Computed values

When Co1 La2 Ni1 S6 (#148) is calculated with PBEsol, the elastic stiffness constant C33 is 136.4 GPa, the elastic stiffness constant C44 is 21.86 GPa, the Poisson's ratio (Voigt–Reuss–Hill average) is 0.409, the longitudinal sound speed in the polycrystalline material is 4.960 km s⁻¹, the S-wave velocity of the polycrystalline material is 1.949 km s⁻¹ and the elastic Debye temperature θD is 251.7 K.
When C5 Si2 Ti1 W2 (#160) (+2% uniaxial deformation along [0001]) is calculated with PBEsol (remark: without LO-TO splitting), the top zone-centre optical mode is 772 cm-1.
When Ag1 Ru1 Ti1 Y1 (#99) (keeping the YScRuAg lattice) is calculated with PBEsol, the room-temperature resistivity is 43.3 μΩ cm.
We ran optB88-vdW on Ag3 Au1 Ni2 (#123) and found that its density of states within about 0.2 eV of the Fermi energy is 1.033 states/eV per atom, its spin polarisation near the Fermi level is -44.83 % and its largest on-site spin moment is 0.241 Bohr magnetons.
We ran HSE12s on W2P3 (P-6m2) and found that its frequency of the lowest Γ-point optical mode (negative values denote imaginary frequencies) is 119.1 cm-1.
We ran r2SCAN on As1 In4 Sb3 (#221) and found that its volume per atom is 27.0 A^3/atom.
When ScSbS2 (P1) (on the lattice of ScBiS2) is calculated with PBEsol (remark: without LO-TO splitting), the top zone-centre optical mode is 338 cm-1.
When Y3C2 (P-3m1) is calculated with rev-vdW-DF2, the density of states within about 0.2 eV of the Fermi energy is 0.460 states/eV per atom.
When Zn4InGaO7 (P63/mmc) (+2% uniaxial strain along [1-100]) is calculated with PBEsol, the calculated minimum direct band gap is 0.940 eV.
We ran r2SCAN on rock-salt HfC (#225) and found that its volume per atom is 12.5 A^3/atom.
When Hf1 Pb1 Se3 (#2) is calculated with r2SCAN (remark: doubtful: two programs disagree under PBEsol), the volume per atom is 28.7 A^3/atom.
We ran r2SCAN on Tl2CdZnF6 (P4/mmm) and found that its volume per atom is 15.6 A^3/atom.
We ran DD-RSH-CAM on Au3 Te4 V1 (#215) (remark: doubtful: differences from other cells or methods may come from unequal k-meshes, smearings or other settings) and found that its calculated minimum direct band gap is 1.116 eV.
When SnSi3 (P-3m1) (at 1.5 GPa) is calculated with PET-OMat-S (machine-learned potential), the isotropic average of the lattice thermal conductivity tensor at 300 K is 37.53 W m-1 K-1, the κL perpendicular to c at 300 K is 42.28 W m-1 K-1, the c-axis lattice thermal conductivity at 300 K is 28.01 W m-1 K-1 and the direction-averaged lattice contribution to the thermal conductivity at 300 K with every element isotopically pure is 40.92 W m-1 K-1.
In the lab, unstrained Al2 O3 (α (corundum), R-3c) shows a band gap of 9.0 eV (approximate value). When Al2 O3 (#160) ((10-10) biaxial strain, ε∥ = +2.4%, ε⊥ = 0) is calculated with HSE06, the calculated band gap Eg is 5.64 eV.
We ran PET-OMat-S (machine-learned potential) on Al1 Mo1 O4 (#65) (keeping the MoInO4 lattice) and found that its frequency of the lowest Γ-point optical mode (negative values denote imaginary frequencies) is -188.8 cm-1.
We ran N12-SX on Br5 Cs2 Mo1 O1 (#107) ((001) biaxial strain, ε∥ = +3%, ε⊥ = 0) and found that its largest on-site spin moment is 0.869 Bohr magnetons.
When In1 N6 Sc3 Y2 (#156) is calculated with GW (G0W0@HSE06), the calculated minimum direct band gap is 2.153 eV.
When CrZrAs2 (P-3m1) is calculated with HSE06, the volume per atom is 18.8 A^3/atom.
We ran r2SCAN on Hf2 Nb1 Sb1 (#123) and found that its density of states within about 0.2 eV of the Fermi energy is 0.569 states/eV per atom, its average vF is 4.639 10⁵ m/s, its Drude ħω_p (rms average over x, y and z) is 4.206 eV, its unscreened plasma energy in the basal plane is 3.816 eV, its Drude ħω_p (c-axis component) is 4.893 eV and its ρ0λ averaged over transport directions is 14.40 10⁻¹⁶ Ω m².
As measured, Ga1 P1 (zincblende, F-43m) has a density of 4138 kg/m³ (298 K). We ran r2SCAN on Ga1 P1 (#136) and found that its ρ is 3.919 g/cm^3, its mean nearest-neighbour distance is 2.341 angstrom, its lattice parameter a is 6.652 angstrom, its lattice parameter c is 3.857 angstrom and its minimum distance from Ga to any other atom is 2.341 angstrom.
We ran PET-OMAD-S+D3(BJ) (machine-learned potential) on Cd4SSeTe2 (P-42m) and found that its elastic stiffness constant C44 is 17.41 GPa, its Poisson's ratio (Voigt–Reuss–Hill average) is 0.385, its longitudinal sound speed in the polycrystalline material is 3.442 km s⁻¹, its S-wave velocity of the polycrystalline material is 1.491 km s⁻¹ and its elastic Debye temperature θD is 163.0 K.
We ran MACE-MPA-0 (machine-learned potential) on B2 Mo2 Pt1 (#71) (remark: without LO-TO splitting) and found that its top zone-centre optical mode is 712 cm-1.
We ran r²SCAN+D3(BJ)-ATM on CsNaPdH2 (I4mm) (-1.5% biaxial strain in the (001) plane) and found that its volume per atom is 21.3 A^3/atom.
When Ni1 Sn2 (#225) is calculated with r2SCAN, the electron-phonon interaction constant lambda is 0.260 and the electron mean free path (EMFP) at 300 K is 15.32 nm.
When Ba1 O6 Sr1 Te1 Zn1 (#216) is calculated with HSE06 (remark: without LO-TO splitting), the top zone-centre optical mode is 764 cm-1.
When K1 Li1 Nb2 O6 (#146) is calculated with HSE06 (remark: doubtful), the formation enthalpy is -2.58 eV atom⁻¹.
We ran r²SCAN+rVV10+SOC on In1 Ir1 Y2 (#123) (remark: doubtful) and found that its average vF is 3.648 10⁵ m/s.
We ran HSE06 on B2 Ti2 Zr1 (#139) and found that its density of states within about 0.2 eV of the Fermi energy is 0.699 states/eV per atom.
We ran HSE06 on Ag1 Co1 Ni1 (#107) (remark: doubtful: the cell isn't fully relaxed) and found that its volume per atom is 14.0 A^3/atom.
In the lab, SbNbO4 (Pna21) shows a band gap of 3.12 eV (powder). When SbNbO4 (Cmc21) is calculated with HSEsol, the calculated minimum direct band gap is 3.510 eV.
We ran Tersoff (force field) on O1 Zn1 (#156) ((0001) in-plane biaxial strain of -2.4%) and found that its frequency of the lowest Γ-point optical mode (negative values denote imaginary frequencies) is -69.71 cm-1.